{"compound": "Hf1 S6 Tb3", "space_group": "Pnnm", "method": "r2SCAN+rVV10, from the Fermi surface", "mean plasma energy ħω_p [eV]": 2.00}
{"compound": "Te3 Y1", "space_group": "P2₁/m", "method": "r2SCAN+rVV10, from the Fermi surface", "mean plasma energy ħω_p [eV]": 2.64}
{"compound": "As1 Ga2 Ge2", "space_group": "I4₁/amd", "method": "r2SCAN, from the Fermi surface", "mean plasma energy ħω_p [eV]": 3.46}
{"compound": "LiCu2Sn", "space_group": "P63/mmc", "method": "r2SCAN, from the Fermi surface", "mean plasma energy ħω_p [eV]": 6.14}
{"compound": "PaRhGe", "space_group": "Pnma", "method": "r2SCAN, from the Fermi surface", "mean plasma energy ħω_p [eV]": 0.67}
{"compound": "Ru3 W1", "space_group": "P6₃/mmc", "method": "r2SCAN, from the Fermi surface", "mean plasma energy ħω_p [eV]": 5.35}
{"compound": "Ba2 Mg1 Nb1 O6", "space_group": "Fm3̄m", "method": "r2SCAN, from the Fermi surface", "mean plasma energy ħω_p [eV]": 1.79}
{"compound": "Ag3 Al4 Ga1", "space_group": "R3̄m", "method": "r2SCAN, from the Fermi surface", "mean plasma energy ħω_p [eV]": 7.34}